Calculated properties

| Compound | Symmetry | Case | Theory | Half the trace of the surface stress tensor (tensile positive) [N/m] |
|---|---|---|---|---|
| La3Ga2Sn3 | Cmcm | (111) surface, ending in La over La and Ga | r²SCAN | 0.7 |
| orthorhombic Na3AlP2 | No. 72 | (121) surface, Na-terminated, with Na and NaAl beneath | r²SCAN | 0.5 |
| tetragonal HoTi2Ga4 | No. 139 | (100) surface, terminated by 2 Ga, with HoTi2 beneath | r²SCAN | 2.5 |
| C14 Laves phase NbFe2 | P63/mmc | (10-10) surface, ending in Nb2Fe over 2 Fe | r²SCAN | 2.0 |
| orthorhombic K3Pt2O4 | No. 63 | (010) surface, K-terminated, with 2 K beneath | r²SCAN | 0.3 |
| orthorhombic CuGeO3 | - | (001) surface, O-terminated, with Ge and 2 O beneath | r²SCAN+rVV10 | 0.2 |
| In2Cr3O8 | C2/m | (110) surface, ending in O over O and In | r²SCAN | 1.4 |
| V2CP MAX phase | - | (10-10) surface, terminated by P (out of V2P), with 2 V (out of V2P) and 2 C beneath | r²SCAN | 2.2 |